First-principles data

Within transition-state theory on HSE06-D3(BJ)//r2SCAN+rVV10, the reaction H(g) + H* → H2(g) (abstraction by a radical) at a surface N atom on GaN(000-1) surface with hydrogen adatoms (H on three top atoms in four, 1.05 nm² cell) (remark: r2SCAN+rVV10 missed its lab check on barriers) is found to have a log10 of the gas-surface reaction rate in s⁻¹ per free site at a reactant gas pressure of 1 Torr and 700 °C of 3.7, a log10 of the gas-surface reaction rate in s⁻¹ per free site at a reactant gas pressure of 1 Torr and 900 °C of 4.0 and a log10 of the gas-surface reaction rate in s⁻¹ per free site at a reactant gas pressure of 1 Torr and 1100 °C of 4.3. Within transition-state theory on RPBE//r2SCAN+rVV10, the reaction SiH4(g) → SiH3* + H* (dissociative adsorption; SiH3 goes to the Si atom and H to the Ge atom) at the two atoms of one dimer (bare Si and bare Ge) on clean Si0.5Ge0.5(001)-(2×1), coherently strained to the Si lattice constant (−2.0%) (2.36 nm² cell) (remark: r2SCAN+rVV10 missed its lab check on barriers; one random arrangement of the alloy) is found to have a log10 of the gas-surface reaction rate in s⁻¹ per free site at a reactant gas pressure of 1 Torr and 400 °C of -2.3, a log10 of the gas-surface reaction rate in s⁻¹ per free site at a reactant gas pressure of 1 Torr and 600 °C of -1.0, a log10 of the gas-surface reaction rate in s⁻¹ per free site at a reactant gas pressure of 1 Torr and 800 °C of -0.1 and a log10 of the gas-surface reaction rate in s⁻¹ per free site at a reactant gas pressure of 1 Torr and 1000 °C of 0.5. The etch step CH3Cl(g) → CH3 (on 1 Al and 1 N) + Cl (on 1 Al) (CH3Cl breaking its C-Cl bond) on clean AlN(10-10) surface (0.93 nm² cell) was studied in transition-state theory on r2SCAN+rVV10 (remark: not checked against measurements), where its log₁₀[r(1 Torr, 250 °C)/s⁻¹] for reaction from the gas phase (r per free site) equals -0.3, its log₁₀[r(1 Torr, 600 °C)/s⁻¹] for reaction from the gas phase (r per free site) equals 1.0, its log10 k (k in s⁻¹, reaction from the adsorbed state, 25 °C) equals -7.9, its log10 k (k in s⁻¹, reaction from the adsorbed state, 250 °C) equals 0.8 and its log10 k (k in s⁻¹, reaction from the adsorbed state, 600 °C) equals 5.5. The reaction O-AlMe(OiPr)* + H → O-Al(OiPr)(CH2)* + H2 (hydrogen abstraction by a radical; following O-H* + AlMe2(OiPr) → O-AlMe(OiPr)* + CH4; the grafted Al is bonded to one O and one OH of the surface) on α-cristobalite SiO2(101) with 4.9 Q3 silanols (single Si-OH) per nm² (1.63 nm² cell) was studied in transition-state theory on RPBE//r2SCAN+rVV10 (remark: not checked against measurements), where its log10 of the gas-surface reaction rate in s⁻¹ per free site at a reactant gas pressure of 1 Torr and 100 °C equals 2.3, its log10 of the gas-surface reaction rate in s⁻¹ per free site at a reactant gas pressure of 1 Torr and 200 °C equals 2.8, its log10 of the gas-surface reaction rate in s⁻¹ per free site at a reactant gas pressure of 1 Torr and 300 °C equals 3.1 and its log10 of the gas-surface reaction rate in s⁻¹ per free site at a reactant gas pressure of 1 Torr and 400 °C equals 3.3. The reaction O-H* + GaMe3 → O-GaMe2* + CH4 (first ligand exchange) on Si(100)-(2×1), with one OH and one H on each dimer, and every OH on the same side of the row (1.18 nm² cell) was studied in transition-state theory on HSE06-D3(BJ)//r2SCAN+rVV10 (remark: r2SCAN+rVV10 missed its lab check on barriers), where its log10 of the gas-surface reaction rate in s⁻¹ per free site at a reactant gas pressure of 1 Torr and 100 °C equals 0.5, its log10 of the gas-surface reaction rate in s⁻¹ per free site at a reactant gas pressure of 1 Torr and 200 °C equals 0.4, its log10 of the gas-surface reaction rate in s⁻¹ per free site at a reactant gas pressure of 1 Torr and 300 °C equals 0.4, its log10 of the gas-surface reaction rate in s⁻¹ per free site at a reactant gas pressure of 1 Torr and 400 °C equals 0.4, its log10 of the surface reaction rate constant in s⁻¹, starting from the adsorbed state, at 100 °C equals 2.3 and its log10 of the surface reaction rate constant in s⁻¹, starting from the adsorbed state, at 200 °C equals 4.6. Within transition-state theory on HSE06-D3(BJ)//r2SCAN+rVV10, the reaction SiH4(g) → SiH3* + H* (dissociative adsorption; SiH3 goes to the P atom and H to the Ga atom) at the two atoms of one dimer (bare Ga and bare P) on clean GaP(001) with the (2×4) mixed-dimer reconstruction (2.36 nm² cell) (remark: r2SCAN+rVV10 missed its lab check on barriers) is found to have a log10 of the gas-surface reaction rate in s⁻¹ per free site at a reactant gas pressure of 1 Torr and 400 °C of 0.4, a log10 of the gas-surface reaction rate in s⁻¹ per free site at a reactant gas pressure of 1 Torr and 550 °C of 0.9, a log10 of the gas-surface reaction rate in s⁻¹ per free site at a reactant gas pressure of 1 Torr and 700 °C of 1.3, a log10 of the surface reaction rate constant in s⁻¹, starting from the adsorbed state, at 400 °C of 7.5, a log10 of the surface reaction rate constant in s⁻¹, starting from the adsorbed state, at 550 °C of 8.3 and a log10 of the surface reaction rate constant in s⁻¹, starting from the adsorbed state, at 700 °C of 8.8. Within transition-state theory on HSE06-D3(BJ)//r2SCAN+rVV10, the etch step PF3(g) → F (on 1 Ge) + PF2 (on 1 Ge) (PF3 breaking its P-F bond) on buckled-dimer p(2×2) phase of the pristine Ge(100) surface (1.28 nm² cell) (remark: not checked against measurements; a higher saddle may lie on the way) is found to have a log₁₀[r(1 Torr, 250 °C)/s⁻¹] for reaction from the gas phase (r per free site) of 1.3, a log₁₀[r(1 Torr, 600 °C)/s⁻¹] for reaction from the gas phase (r per free site) of 1.6, a log10 k (k in s⁻¹, reaction from the adsorbed state, 25 °C) of 0.6, a log10 k (k in s⁻¹, reaction from the adsorbed state, 250 °C) of 5.8 and a log10 k (k in s⁻¹, reaction from the adsorbed state, 600 °C) of 8.6. Within transition-state theory on ωB97M-V//r2SCAN+rVV10, the ligand transfer F* + HBr → Br* + HF, which hands Br to a top Al atom (originally bonded to 3 O and 3 F) on fluorinated α-Al2O3(0001), with 15.3 F per nm² (1.37 nm² cell) (remark: r2SCAN+rVV10 missed its lab check on barriers; a lower path may exist) is found to have a log10 of the rate of passing over the activation barrier in s⁻¹ per available site, gas reactant at 1 Torr, 150 °C of -38.0, a log10 of the rate of passing over the activation barrier in s⁻¹ per available site, gas reactant at 1 Torr, 250 °C of -30.2, a log10 of the rate of passing over the activation barrier in s⁻¹ per available site, gas reactant at 1 Torr, 350 °C of -24.8 and a log10 of the surface reaction rate constant in s⁻¹ at 150 °C, from the adsorbed state of -30.6. Within transition-state theory on ωB97M-V//r2SCAN+rVV10, the etch step (*N)2SiF2 + Cl2(g) → (*N)SiClF2 + *NCl (Cl2 breaking the Si-N back bond; once the site has reacted with 1 HF; the site also has a dative bond to *NH2) on β-Si3N4(0001) passivated by 6.0 NH2 and 6.0 NH per nm² (1.50 nm² cell) (remark: r2SCAN+rVV10 missed its lab check on barriers; a higher saddle may lie on the way; a lower path may exist) is found to have a log10 of the rate of passing over the activation barrier in s⁻¹ per available site, gas reactant at 1 Torr, 25 °C of -17.6, a log10 of the rate of passing over the activation barrier in s⁻¹ per available site, gas reactant at 1 Torr, 250 °C of -9.1, a log10 of the rate of passing over the activation barrier in s⁻¹ per available site, gas reactant at 1 Torr, 600 °C of -4.5, a log10 of the surface reaction rate constant in s⁻¹ at 25 °C, from the adsorbed state of -9.7 and a log10 of the surface reaction rate constant in s⁻¹ at 250 °C, from the adsorbed state of -0.2. The reaction SiHCl(g) + H* → SiH2Cl* (insertion in a surface bond) at a surface C atom on 4H-SiC (000-1) surface with all dangling bonds capped by H (0.98 nm² cell) was studied in transition-state theory on HSE06-D3(BJ)//r2SCAN+rVV10 (remark: not checked against measurements), where its log10 of the gas-surface reaction rate in s⁻¹ per free site at a reactant gas pressure of 1 Torr and 1100 °C equals 0.3, its log10 of the gas-surface reaction rate in s⁻¹ per free site at a reactant gas pressure of 1 Torr and 1350 °C equals 0.7, its log10 of the gas-surface reaction rate in s⁻¹ per free site at a reactant gas pressure of 1 Torr and 1600 °C equals 1.0, its log10 of the surface reaction rate constant in s⁻¹, starting from the adsorbed state, at 1100 °C equals 8.5, its log10 of the surface reaction rate constant in s⁻¹, starting from the adsorbed state, at 1350 °C equals 9.0 and its log10 of the surface reaction rate constant in s⁻¹, starting from the adsorbed state, at 1600 °C equals 9.4. The reaction PH3(g) → PH2* + H* (dissociative adsorption) at the two atoms of one dimer (bare Ge and bare Ge) on clean Ge0.875Sn0.125(001)-(2×1), coherently strained to the Ge lattice constant (−1.9%) (2.56 nm² cell) was studied in transition-state theory on r2SCAN+rVV10 (remark: this method missed its lab check on barriers; one random arrangement of the alloy), where its log10 of the gas-surface reaction rate in s⁻¹ per free site at a reactant gas pressure of 1 Torr and 300 °C equals 3.3, its log10 of the gas-surface reaction rate in s⁻¹ per free site at a reactant gas pressure of 1 Torr and 400 °C equals 3.2, its log10 of the gas-surface reaction rate in s⁻¹ per free site at a reactant gas pressure of 1 Torr and 500 °C equals 3.1, its log10 of the surface reaction rate constant in s⁻¹, starting from the adsorbed state, at 300 °C equals 5.4, its log10 of the surface reaction rate constant in s⁻¹, starting from the adsorbed state, at 400 °C equals 6.4 and its log10 of the surface reaction rate constant in s⁻¹, starting from the adsorbed state, at 500 °C equals 7.2. The reaction Zn(CH3)2(g) + H* → ZnCH3* + CH4(g) (exchange with a surface group; the molecule's C atom bonds to the surface group's H atom, and the rest of the molecule stays on the surface) at a surface P atom on H-terminated InP(001)-(2×2) (one H on each dimer, 1.39 nm² cell) was studied in transition-state theory on r2SCAN+rVV10 (remark: not checked against measurements), where its log10 of the gas-surface reaction rate in s⁻¹ per free site at a reactant gas pressure of 1 Torr and 400 °C equals -1.4, its log10 of the gas-surface reaction rate in s⁻¹ per free site at a reactant gas pressure of 1 Torr and 550 °C equals -0.7, its log10 of the gas-surface reaction rate in s⁻¹ per free site at a reactant gas pressure of 1 Torr and 700 °C equals -0.2, its log10 of the surface reaction rate constant in s⁻¹, starting from the adsorbed state, at 400 °C equals 4.9, its log10 of the surface reaction rate constant in s⁻¹, starting from the adsorbed state, at 550 °C equals 6.3 and its log10 of the surface reaction rate constant in s⁻¹, starting from the adsorbed state, at 700 °C equals 7.2. The reaction O-Sn(iPr)(NMe2)2* + H2O → O-Sn(iPr)(NMe2)(OH)* + HNMe2 (co-reactant's ligand exchange; following O-H* + Sn(iPr)(NMe2)3 → O-Sn(iPr)(NMe2)2* + HNMe2; the grafted Sn is bonded to two O of the surface) on OH-terminated amorphous InGaZnO4 (6.9 OH/nm²) (1.16 nm² cell) was studied in transition-state theory on r2SCAN+rVV10 (remark: this method missed its lab check on barriers; one patch of a glass that a learned potential made), where its log10 of the gas-surface reaction rate in s⁻¹ per free site at a reactant gas pressure of 1 Torr and 100 °C equals 4.5, its log10 of the gas-surface reaction rate in s⁻¹ per free site at a reactant gas pressure of 1 Torr and 200 °C equals 4.0, its log10 of the gas-surface reaction rate in s⁻¹ per free site at a reactant gas pressure of 1 Torr and 300 °C equals 3.7, its log10 of the gas-surface reaction rate in s⁻¹ per free site at a reactant gas pressure of 1 Torr and 400 °C equals 3.5, its log10 of the surface reaction rate constant in s⁻¹, starting from the adsorbed state, at 100 °C equals 4.8 and its log10 of the surface reaction rate constant in s⁻¹, starting from the adsorbed state, at 200 °C equals 6.5.